First-principles data

Crystal & Symmetry & Theory & Mean atomic volume [Å³/atom] \\
\hline
Ni$_2$TiPdGe$_2$ & P-6m2 & HSE & 13.7 \\